DFT results

zinc-blende gallium monoarsenide in F$\bar{4}$3m, antisite As on the Ga sublattice complexed with a Mg substitutional on Ga, charge +1 by r2SCAN (remark: such values missed their lab check, which had only other elements; one k-point can split like atoms by about 0.3 eV) -> initial-state Ga 2p BE shift vs. the perfect crystal (avg. of 2 atoms, 3.5 Å from defect center) 0.24 eV, initial-state ΔE$_{B}$(Ga 2p) w.r.t. perfect crystal (avg. of 2 atoms at r = 5.3 Å from defect center, lower-valued of 2 site types at this r) 0.01 eV, gallium 2p initial-state chemical shift in binding energy, referenced to the perfect lattice and averaged over the 2 atoms in the higher-valued of 2 distinct sets lying 5.3 Å from the centre of the defect 0.37 eV, initial-state Ga 2p core-level binding energy shift relative to the pristine crystal for an atom 6.0 Å from the defect center 0.03 eV
reaction NiCp(NO)* → Ni(NO)* + (Cp)* on Ni/Si-terminated NiSi(111) precovered with 2.6 Si per nm², 1.16 nm² cell by harmonic transition-state theory on RPBE//rev-vdW-DF2 (remark: an adsorbed state may be short-lived; the path may rise further; only an estimate, as no saddle converged; may be too fast, as any rise to the separated fragments isn't counted) -> log10(k$_{f}$/s⁻¹) at 200 °C 3.1, log10(k$_{f}$/s⁻¹) at 300 °C 4.9, log10(k$_{f}$/s⁻¹) at 400 °C 6.2
polar orthorhombic (Pca21) HfO2 with La on 6.25% of the cation sites and compensating vacancies on 1.56% of the O sites, (111) film at 0% biaxial strain, one quasi-random Hf30La2O63 cell, uniform polarization reversal through the tetragonal structure by HSE06 on r2SCAN+rVV10 geometries (remark: the tetragonal structure is distorted) -> computed VBM–CBM gap (at the transition state) 5.83 eV
reaction Rh(hfac)(CO)$_{2}$* → Rh(hfac)(CO)* + CO* on Rh(211) precovered with 10.1 H per nm², 1.78 nm² cell, hfac: hexafluoroacetylacetonate by r2SCAN+rVV10//rev-vdW-DF2 (remark: the same calculation in rev-vdW-DF2 missed its lab check on clean surfaces' barriers; the slab's lower magnetic state isn't used; it binds differently on the clean surface) -> ΔE$_{TS}$ relative to the clean surface (gas-phase reference for both) 0.81 eV
P21/c-phase HfO$_{2}$ with 12.5% of cation sites Al, 6.25% of cation sites Si and 3.12% of O sites vacant to compensate charge, stress-free, one quasi-random Hf26Al4Si2O62 cell by HSE06 on r2SCAN+rVV10 geometries (remark: not checked against measurements) -> highest occupied level relative to that of the polar Pca2_1 phase, aligned at the anions 0.12 eV, conduction band edge relative to that of the polar Pca21 phase, with levels aligned at the anions 0.42 eV
amorphous SiO$_{2}$ with 4.1 OH/nm², band of the antisymmetric deformation of CH3 bonded to Si (4 modes per cell) at the reacting site after the step O-H* + SiMe3(OMe) → O-SiMe2(OMe)* + CH4, 1.5 nm² cell by PBEsol (remark: not checked against measurements; one small patch, and a learned potential made the glass; the product may have lower forms; rough, from few k-points) -> I$_{IR}$ per cell (in-plane, x + y) 12 km/mol
amorphous In-Zn oxide (In:Zn = 2:1), O atom (neighbours In at 2.09 Å (which has 4 O), In at 2.15 Å (6 O), In at 2.16 Å (3 O); 2.3 Å from the defect) at an O vacancy (charge 0; the missing O was bonded to 2 In and 2 Zn; nearest metals In at 1.7 Å, Zn at 2.2 Å, In at 2.4 Å, Zn at 2.6 Å and Zn at 3.3 Å), 1 eV broadening, energy scale calibrated to ZnO's measured peak by r2SCAN with half a core hole (remark: not checked against measurements; a learned potential made the glass) -> O K-edge absorption intensity at the top of peak 1 of 3 (as a cross section) 1.14 Mb, O K-edge XANES peak height (absolute cross section, 2nd of 3 peaks) 0.75 Mb, peak absorption cross section σ$_{peak}$ at the oxygen K edge (3rd peak out of 3) 0.61 Mb
wurtzite gallium mononitride, Pd substitutional on Ga, neutral, 3 unpaired electrons, 1e20 defects/cm³ by HSE06 (partly with r2SCAN force constants) + T-matrix and Boltzmann transport (remark: the same calculation in r2SCAN missed its lab check; leaves out scattering by the defect's spin or reorientation) -> average phonon-defect scattering rate at 1 THz due to the mass difference only 0.013 ns⁻¹, average phonon-defect scattering rate at 1.5 THz due to the mass difference only 0.070 ns⁻¹, average phonon-defect scattering rate at 2 THz due to the mass difference only 0.25 ns⁻¹, average phonon-defect scattering rate at 3 THz due to the mass difference only 2.1 ns⁻¹, average phonon-defect scattering rate at 4 THz due to the mass difference only 18 ns⁻¹, average phonon-defect scattering rate at 6 THz due to the mass difference only 17 ns⁻¹
Cl-adsorbed Ge(100) (θ = 9.4 Cl/nm², clean starting surface: p(2×2), buckled dimers), removal of one surface atom as GeCl2(g), 1.28 nm² cell by RPBE//r2SCAN+rVV10 (remark: not checked against measurements; a rebuilt layer, which a real surface needn't reach; an upper bound) -> lowest-energy removal cost among the sites examined, any ligands taken off the surface -0.66 eV
wurtzite AlN(0001) capacitor with short-circuited Pt(111) electrodes, 8 cation planes thick, fcc Pt strained to fit the film, abrupt single-domain model, with 1 N added for each outermost cation at its top interface, at the top electrode by PBEsol on r2SCAN+rVV10 geometries (remark: the same calculation in r2SCAN+rVV10 missed its lab check; an electrode reconstructed; includes any change in the interface's bonding) -> Φ$_{n}$(P away from electrode) − Φ$_{n}$(P toward electrode) 1.63 eV
a-In–Ga–Zn–O with cation ratio In:Ga:Zn = 1:1:4, Ga atom (neighbours O at 1.83, 1.85 and 1.87 Å; H at 1.61 Å; nearest metal Zn at 3.02 Å; 1.61 Å from the defect) at an O vacancy holding one H (charge +1; as H on metal; the missing O was bonded to 2 Ga and 2 Zn; nearest metals Ga at 1.8 Å, Ga at 1.9 Å, Zn at 2.5 Å, Zn at 2.7 Å and Zn at 3.3 Å) by r2SCAN (remark: such values missed their lab check; a learned potential made the glass; includes a lasting rearrangement of the glass) -> ⁷¹Ga quadrupole coupling constant (C_Q) 9.8 MHz, η (EFG) 0.63
amorphous oxide of Ga and Zn in the atomic ratio 2:1, Ga atom (bonded to 4 O; to 5 O without the defect; 2.37 Å from the defect) at an O vacancy (charge +2; the missing O was bonded to 3 Ga; nearest metals Ga at 2.3 Å, Ga at 2.4 Å, Ga at 2.7 Å, Zn at 2.9 Å and Ga at 3.1 Å) by LAK on r2SCAN geometries (remark: such values missed their lab check; a learned potential made the glass; includes a lasting rearrangement of the glass) -> ⁷¹Ga quadrupole coupling constant (C_Q) 13.5 MHz